Simulation summary

1. W substituting for Al at the Al$_3$Sc(111)/N-terminated TiN(111) coincidence interface, one solute atom per 0.87 nm², matched at 1:4 surface cells, rotated by 0°, TiN strained by -3.4% and -3.4%: DFT (r2SCAN) (remark: not checked against measurements; an idealized interface, with no sites tried inside the TiN; a lower, rearranged form isn't counted; the conductor would break within itself first) free-surface segregation energy from a substitutional site in bulk Al3Sc (negative if bound) (solute on the Al3Sc fracture surface) 0.11 eV